Computed values

An O atom (neighbours Ga at 1.85 Å (which has 4 O), Ga at 1.87 Å (3 O), Zn at 2.17 Å (6 O); 2.92 Å from the defect) at an O vacancy (charge 0; the missing O was bonded to 2 Ga and 1 Zn; nearest metals Ga at 1.5 Å, Ga at 1.7 Å, Zn at 2.2 Å, Ga at 3.2 Å and Ga at 3.3 Å) in amorphous GaZnO_x (Ga/Zn = 2/1) was studied in r2SCAN (remark: such values missed their lab check; a learned potential made the glass), where its ¹⁷O quadrupole coupling C_Q (eQV_zz/h) equals -3.72 MHz and its η (EFG) equals 0.63. Within HSE06, wurtzite GaN co-doped with Zn (25% of cation sites) and Ti (25% of cation sites) (0 GPa, Ga24Zn12Ti12N48 quasirandom supercell, single configuration, one polar domain) (remark: not checked against measurements) is found to have a C11 of 297 GPa, a C12 of 133 GPa, a C13 of 116 GPa, a C33 of 290 GPa and a C44 of 77 GPa. the aqueous cleavage of the Zr-O bond of Zr(OH)3-OZr(OH)3 (a cluster model of ZrO2) by F⁻ (3 further explicit waters, etchant at 1 mol/L, an alternative to the lowest path found, a path on which the metal first binds the new group) was studied in ωB97M-V/C-PCM//B3LYP-D4 (remark: this method missed its lab check; the metal has fewer neighbors than in many solids, so may react far more easily than its film; the metal may hold too few waters; ωB97M-V's barriers on metals are below measured ones; forms with a further bridge, which can be much lower, were left out), where its Gibbs free energy barrier at 25 °C (largest rise from the reactants or any preceding minimum) equals 62.2 kJ mol⁻¹. Within transition-state theory on optB88-vdW//r2SCAN+rVV10 (no better than guessing on published processes), the initial uptake of tetrakis(dimethylamido)hafnium after the inhibitor 3-hexyne (100 Pa; a layer with a one-molecule gap in each cell wherever it stays) on bare W(110) versus amorphous Ta2O5 with 4.7 OH per nm² (precursor at 10 Pa) (remark: r2SCAN+rVV10 missed its lab check on sticking probabilities; first steps on ideal surfaces, not a film's selectivity; one patch of a glass that a learned potential made; the slab has a lower form; this approach missed its lab check on selectivity; uptake on Ta2O5 may be too high; uptake on W(110) is rough) is found to have a log10[uptake rate on W(110) / uptake rate on Ta2O5] at 150 °C of -7.8, a log10[uptake rate on W(110) / uptake rate on Ta2O5] at 250 °C of -8.4 and a log10[uptake rate on W(110) / uptake rate on Ta2O5] at 350 °C of -8.7. Within transition-state theory on r2SCAN+rVV10, the reaction O-GaEt2* + NH3 → O-GaEt(NH2)* + C2H6 (co-reactant's ligand exchange; following O-H* + GaEt3 → O-GaEt2* + C2H6; the grafted Ga is bonded to one O and one OH of the surface) on α-cristobalite SiO2(101) surface with a single-silanol density of 4.9 nm⁻² (in-plane supercell area 1.63 nm²) (remark: this method missed its lab check on barriers) is found to have a log rate (base 10, s⁻¹ per free site) with the gas at 1 Torr as the initial state, at 200 °C of 0.3, a log rate (base 10, s⁻¹ per free site) with the gas at 1 Torr as the initial state, at 300 °C of 0.6, a log rate (base 10, s⁻¹ per free site) with the gas at 1 Torr as the initial state, at 400 °C of 0.8, a log k (base 10, s⁻¹) referenced to the adsorbed state, T = 100 °C of -2.1, a log k (base 10, s⁻¹) referenced to the adsorbed state, T = 200 °C of 0.8 and a log k (base 10, s⁻¹) referenced to the adsorbed state, T = 300 °C of 2.8. an isolated neutral C–Cs atom pair (lowest potential curve found, separated-atom asymptote set to zero) was studied in scalar-relativistic ωB97M-V (remark: not checked against measurements), where its V(r = 1.6 Å) equals 4.122 eV, its V(r = 1.8 Å) equals 1.172 eV, its V(r = 2 Å) equals -0.231 eV and its V(r = 2.2 Å) equals -1.446 eV. An O atom (neighbours Zn at 2.02 Å (which has 4 O), In at 2.08 Å (5 O), In at 2.33 Å (4 O), In at 2.36 Å (6 O); 4.62 Å from the defect) at an O vacancy holding one H (charge 0; as H on metal; the missing O was bonded to 3 In and 1 Zn; nearest metals Zn at 1.9 Å, In at 2.5 Å, Zn at 2.6 Å, In at 2.6 Å and In at 2.8 Å) in amorphous In-Ga-Zn oxide (In:Ga:Zn = 5:1:6) was studied in HSE06 on r2SCAN geometries (remark: not checked against measurements; a learned potential made the glass; the structure isn't a minimum in HSE06; it may ionize in a larger cell; this form is never the stable one in HSE06), where its A_iso(¹⁷O) equals -92.0 MHz, its principal ¹⁷O HFCC (smallest in magnitude) equals -85.0 MHz, its intermediate-magnitude principal value of the ¹⁷O hyperfine tensor equals -85.0 MHz and its principal ¹⁷O hyperfine coupling constant of largest magnitude equals -107 MHz. Within B2GP-PLYP-D3(BJ)//ωB97X-D3(BJ), the dissociative (e,2e) reaction of gas-phase FeCl3 leading to neutral FeCl2 and the Cl⁺ ion (remark: not checked against measurements) is found to have a thermochemical reaction threshold ΔE(0 K) of 15.04 eV. lanthanum-doped Hf0.5Zr0.5O2, monoclinic P21/c polymorph, 12.5% cation-site substitution, 3.12% of O sites vacant as compensation (fully relaxed, single Hf14Zr14La4O62 SQS) was studied in HSE06 (remark: not checked against measurements), where its shortest edge length of the pseudo-cubic unit cell equals 5.216 angstrom, its middle pseudocubic lattice parameter equals 5.244 angstrom and its largest of the three pseudocubic cell lengths equals 5.368 angstrom. Within HSE06, V_O near the a-HfO2/a-In3GaZn2O8 interface (site with 1 Ga, 1 In and 1 Zn neighbors in amorphous In3GaZn2O8, 5.5 Å away from interface 2) (remark: one site in one model; one charge is only metastable; the glass itself may hold the carrier; a nearby site is lower; a lower state of another sort isn't counted; not converged with the cell's size; a lower structure may be missing; this method missed its lab check) is found to have a vertical CTL (+1 → +2) referenced to the VBM of a-In3GaZn2O8 of 1.49 eV, a reorganisation energy released in charge state +2 after vertical charge transition from +1 of 1.31 eV and a ΔQ = (Σ m_i ΔR_i²)^½ between charge states +2 and +1 of 8.5 amu^½ Å. gaseous Al(CH2tBu)Cl2 (name: dichloro(neopentyl)aluminium) was studied in ωB97M-V//ωB97X-D3(BJ), where its vertical ionization potential equals 10.14 eV and its adiabatic ionization energy equals 9.19 eV. Within ωB97X-D3(BJ), the gas-phase ligand exchange TaF5 + SiH3N(CH3)2 → Ta(N(CH3)2)F4 + SiH3F is found to have a reaction entropy change ΔS at 298 K and a pressure of 1 bar of -1.0 J/(mol K) and a zero-point energy difference (products minus reactants) of -0.1 kJ mol⁻¹. Within HSE06, Pca2_1 ZrO2:(Al,Ga) with 3.12% Al and 3.12% Ga on the cation sublattice and 1.56% charge-compensating V_O on the O sublattice (fully relaxed, single Zr30AlGaO63 SQS) (remark: not checked against measurements) is found to have a calculated band gap (counting any defect levels) of 5.2 eV. Within RPBE, Mo self-diffusion along the Σ9 (221)[1-10] symmetric tilt grain boundary in bcc Mo (remark: the same calculation in r2SCAN missed its lab check) is found to have a vacancy formation energy of Mo of 0.44 eV and a SIA formation energy of Mo of 0.56 eV. Within RPBE, a 2-atom Sn cluster on Ru(0001) (lowest form found, unreacted with the surface) (remark: the same calculation in r2SCAN+rVV10 missed its lab check) is found to have a per-atom dissociation energy of the supported cluster into isolated adatoms of 0.07 eV, a detachment energy of one atom to an isolated adatom of 0.13 eV and a cohesive energy per atom of the adsorbed cluster, including its bonding to the surface, vs. free atoms (positive = bound) of 3.94 eV. Cu on Zr's site in ZrC (Fm-3m) (rich limits set by the pure elements or spontaneous vacancies, ignoring other compounds) was studied in PBEsol on r2SCAN geometries (remark: not checked against measurements), where its dissolution energy of Cu from bulk Cu (Zr-rich) equals 6.27 eV and its dissolution energy of Cu from bulk Cu (C-rich) equals 5.31 eV.